DFT results

r²SCAN gives La interstitial in a-MgAl2O4 (charge +3, mean over cells' lowest sites) (remark: this method missed its lab check; a learned potential made the glass) a NN distance around La of 2.41 angstrom.
r²SCAN predicts that an extra La atom in porous organosilicate glass (SiCOH) with two methyl groups to three Si (charge +1, mean over cells' lowest sites) (remark: this method missed its lab check; the glass is a bond-switching model) has a NN distance around La of 2.13 angstrom.